Computed values

optB88-vdW on rev-vdW-DF2 geometries run on clean (10-10) facet of GaN, ordered monolayer of the amine C12H27N (R-NH2 → RNH2*, R = dodecyl), coverage 3.04 molecules nm⁻², 1 per surface cell (remark: not checked against measurements; protons moved, so the layer isn't quite the equation's product) finished: SAM formation energy per molecule vs the unfunctionalized surface and gas-phase precursor (negative if exothermic) = -3.47 eV
optB88-vdW on rev-vdW-DF2 geometries run on bare Ag(111), ordered monolayer of the amine C8H19N (R-NH2 → RNH2*, R = octyl), 5.56 molecules per nm², 2 per cell (remark: not checked against measurements; not every molecule is bonded to the surface) finished: SAM formation energy per molecule vs the unfunctionalized surface and gas-phase precursor (negative if exothermic) = -1.46 eV
r²SCAN+rVV10 on rev-vdW-DF2 geometries run on bare hexagonal La2O3(0001), ordered monolayer of the thiol C18H38S (R-SH → RS* + H*, R = octadecyl, H* on a surface anion), 3.74 molecules per nm², 2 per cell (remark: not checked against measurements; includes a rearrangement of the surface) finished: SAM formation energy per molecule vs the unfunctionalized surface and gas-phase precursor (negative if exothermic) = -2.94 eV
r²SCAN+rVV10 on rev-vdW-DF2 geometries run on bare (100)-oriented copper surface, ordered monolayer of the phosphonic acid C11H26NO3P (R-PO(OH)2 → RPO3H* + ½ H2, R = 11-aminoundecyl), coverage 5.26 molecules nm⁻², 2 per surface cell (remark: not checked against measurements; a proton has passed between the heads, so the equation gives their average form) finished: SAM formation energy per molecule vs the unfunctionalized surface and gas-phase precursor (negative if exothermic) = -3.00 eV